Computed values

YSc4GaN6 (P2/m), neutral N vacancy (site 4 of 4), 24-atom cell; r2SCAN; computed maximum gap around the Fermi energy: 0.518 eV; computed energy separation between the highest filled and lowest empty states: 0.000 eV
WGe₂ (Pnma), (0 0 1) face, 8.5 Å thick; PBEsol; WF: 4.22 eV
Ge₂VF₈ (C2/m); rVV10; largest local magnetic moment (spin contribution): 0.804 μB
Pd₄Se₂Te₅S (P1); HSE06; computed band gap E_g: 0.00 eV